DFT results

Compound  Symmetry  System  Method  Remark  Result
CdSnZn2Te4  I-4  +1.5% uniaxial strain along [001], other dimensions held  DFT (LDA)  -  strain energy per atom 1.038 meV atom⁻¹; stress along the uniaxial loading direction (positive for tension) 0.723 GPa
Mg2Al2Te4Se  P-3m1  +0.5% uniaxial strain along [1-100]  HSE06+D3  doubtful: the cell may not be fully relaxed  strain energy per atom 0.121 meV atom⁻¹; stress along the uniaxial loading direction (positive for tension) 0.387 GPa
Sr4Sb2O  I4mm  +1.2% biaxial strain in the (001) plane  DFT-PBEsol  -  strain energy per atom 2.280 meV atom⁻¹; average in-plane stress (tensile positive) 1.010 GPa
Zn₂SiO₄-III  -  under biaxial strain of -1% in the (010) plane  rigid-ion Morse (force field)  -  strain energy per atom 0.848 meV atom⁻¹; average in-plane stress (tensile positive) -1.093 GPa
BeCdGeS₃O  P1, #1  under biaxial strain of +1% in the (010) plane  DFT-PBEsol  -  strain energy per atom 1.213 meV atom⁻¹; average in-plane stress (tensile positive) 1.050 GPa
Mg₄STe₃  Cm, #8  under biaxial strain of +1% in the (001) plane  rMS-RPBEl  -  strain energy per atom 0.957 meV atom⁻¹; average in-plane stress (tensile positive) 0.495 GPa
Mg₆Ga₃Si₂Ge  C2, #5  under biaxial strain of -0.8% in the (001) plane  PET-OMAD-S (machine-learned potential)  -  strain energy per atom 0.931 meV atom⁻¹; average in-plane stress (tensile positive) -0.983 GPa
ZrS₃  P2₁/m, #11  uniaxial [010] strain of -3%  PET-OMat-S+D3(BJ) (machine-learned potential)  -  strain energy per atom 7.896 meV atom⁻¹; stress along the uniaxial loading direction (positive for tension) -4.254 GPa
LaAgSi  I4₁md, #109  under biaxial strain of -2.4% in the (001) plane  PET-MAD-S 1.6 (machine-learned potential)  -  strain energy per atom 11.78 meV atom⁻¹; average in-plane stress (tensile positive) -3.507 GPa
MgCdS₂  R3m, #160  under biaxial strain of -0.75% in the (0001) plane  DFT (LDA)  -  strain energy per atom 0.956 meV atom⁻¹; average in-plane stress (tensile positive) -0.802 GPa
BeS  P4₂/mnm, #136  uniaxial [001] strain of +1%  DFT-r2SCAN  -  strain energy per atom 0.764 meV atom⁻¹; stress along the uniaxial loading direction (positive for tension) 1.681 GPa
cubic BaSi₂  -  uniaxial [001] strain of +1.5%  DFT-r2SCAN  -  strain energy per atom 1.262 meV atom⁻¹; stress along the uniaxial loading direction (positive for tension) 1.045 GPa
Cd3HgS2Se2  R3m  +3% biaxial strain in the (10-10) plane  DFT-r2SCAN  -  strain energy per atom 11.02 meV atom⁻¹; average in-plane stress (tensile positive) 2.160 GPa
Ga3Al2P2Sb3  R3m  +0.5% biaxial strain in the (0001) plane  DFT-r2SCAN  -  strain energy per atom 0.591 meV atom⁻¹; average in-plane stress (tensile positive) 0.740 GPa
ScGaAl₂N₄  Cmmm, #65  uniaxial [100] strain of -1.2%  DFT-r2SCAN  -  strain energy per atom 1.873 meV atom⁻¹; stress along the uniaxial loading direction (positive for tension) -5.170 GPa
AgInGa₄S₄Se₄  P-42m, #111  shear strain of +1.5% between the [110] and [001] directions  DFT-PBEsol  -  strain energy per atom 0.317 meV atom⁻¹; shear stress component 0.289 GPa
SrLaAsS  R3m, #160  shear strain of +5.4% between the [11-20] and [0001] directions  DFT-PBEsol  -  strain energy per atom 11.24 meV atom⁻¹; shear stress component 2.392 GPa
4H-Ge  P6₃/mmc, #194  under biaxial strain of +2.4% in the (11-20) plane  GFN1-xTB (tight binding)  -  strain energy per atom 10.89 meV atom⁻¹; average in-plane stress (tensile positive) 2.927 GPa
15R-SiC  R3m  +1.6% uniaxial strain along [11-20]  SevenNet-l3i5 (machine-learned potential)  -  strain energy per atom 2.710 meV atom⁻¹; stress along the uniaxial loading direction (positive for tension) 5.197 GPa
Al6P5As  P-4m2  +0.8% uniaxial strain along [001]  SOGGA11  -  strain energy per atom 0.290 meV atom⁻¹; stress along the uniaxial loading direction (positive for tension) 0.577 GPa
delafossite AgAlO₂  R-3m, #166  under biaxial strain of -1% in the (0001) plane  DFT-r2SCAN  -  strain energy per atom 2.991 meV atom⁻¹; average in-plane stress (tensile positive) -4.138 GPa
MgGa2HfO6  R3  +2.4% uniaxial strain along [11-20], other dimensions held  DFT-r2SCAN  -  strain energy per atom 6.115 meV atom⁻¹; stress along the uniaxial loading direction (positive for tension) 7.629 GPa
BaAl₂SiSe₆  P1, #1  under biaxial strain of +1.2% in the (010) plane  DFT-r2SCAN  -  strain energy per atom 1.347 meV atom⁻¹; average in-plane stress (tensile positive) 0.659 GPa
Al₄NAs₃  Amm2, #38  +3% (010) biaxial strain, out-of-plane dimension fixed  PET-OMAD-S (machine-learned potential)  -  strain energy per atom 18.24 meV atom⁻¹; average in-plane stress (tensile positive) 4.764 GPa